r²SCAN run on SrRh2Al5 (space group Immm) finished: Im ε_inter at ħω = 3 eV = 8.6, Im ε_inter at ħω = 5 eV = 6.6
r²SCAN+rVV10 run on Co2 S3 Ta1 (space group No. 11) finished: volume = 17.5 Å³/atom
r²SCAN run on Eu1 Ni1 Si2 (space group No. 63) finished: net magnetization = 0.00 Bohr magnetons per atom
r²SCAN run on Fe2 La3 N6 (space group No. 139) finished: theoretical density = 6.87 g/cm³
r²SCAN run on SrMgRu2O8 (space group P-3m1) finished: net magnetization = 0.00 Bohr magnetons per atom
r²SCAN+U run on F6 K3 V1 (space group No. 12) finished: separation of the two highest valence bands in the VBM spin channel = 0.00 eV
r²SCAN run on Al1 La1 Ni1 Pd1 (space group No. 164) finished: bare plasma frequency ω_pl = 4.34 eV, rms Fermi velocity ⟨v_F²⟩^(1/2) = 5.11 ×10⁵ m/s, product of electrical resistivity ρ and carrier mean free path λ = 14.0 ×10⁻¹⁶ Ω m², ħω_p,min = 3.28 eV, max. plasma freq. = 4.79 eV, product of bulk resistivity and mean free path (ρ_0λ) along the optimal axis = 11.9 ×10⁻¹⁶ Ω m²
r²SCAN run on Li2TiV2S6 (space group C2/m) finished: E_f = -1.41 eV per atom
r²SCAN+rVV10 run on Cl8 Cs6 Pb1 (space group No. 148) finished: m_h* (ab plane) = 11 m0
r²SCAN run on In1 O1 Sc2 Y1 (space group No. 123) finished: E_f = -1.57 eV per atom
r²SCAN run on Hf1 N3 Y2 (space group No. 139) finished: resistivity–mean free path product along the worst axis = 17.8 ×10⁻¹⁶ Ω m²
r²SCAN run on LaMgIn2Al (space group I-4m2) finished: lanthanum 5d occupation number per atom = 2.2, band center ε_5d − E_F of occupied La states = -2.05 eV, lanthanum 4f occupation number per atom = 0.1, band center ε_4f − E_F of occupied La states = -1.33 eV, indium 5s occupation number per atom = 1.1, band center ε_5s − E_F of occupied In states = -6.49 eV